{"formula": "orthorhombic Zn(SeCN)₂", "sg": "P2₁2₁2₁, No. 19", "xc": "r²SCAN", "electronic dielectric constant": 3.18, "lowest optical phonon frequency ω_opt(Γ) [cm⁻¹]": 23, "highest zone-centre vibrational frequency including the LO shift [cm⁻¹]": 2204}
{"formula": "GaAl3O6", "sg": "Pna21", "xc": "r²SCAN", "electronic dielectric constant": 3.23, "lowest optical phonon frequency [cm⁻¹]": 105, "highest zone-centre vibrational frequency including the LO shift [cm⁻¹]": 915, "inverse effective dielectric constant (1/ε∞ − 1/ε_0)": 0.220}
{"formula": "monoclinic Li₂Mg₂HfSe₅", "sg": "C2/m, No. 12", "xc": "r²SCAN", "electronic dielectric constant": 6.97, "lowest optical phonon frequency [cm⁻¹]": 9, "highest zone-centre vibrational frequency including the LO shift [cm⁻¹]": 317, "largest principal refractive index": 2.69, "max. principal BEC of Hf [e]": 7.00}
{"formula": "rhombohedral BiGaO₃", "sg": "R3c, No. 161", "xc": "r²SCAN", "electronic dielectric constant": 5.52, "lowest optical phonon frequency ω_opt(Γ) [cm⁻¹]": 81, "highest zone-centre vibrational frequency including the LO shift [cm⁻¹]": 690, "mean polar phonon frequency [cm⁻¹]": 135}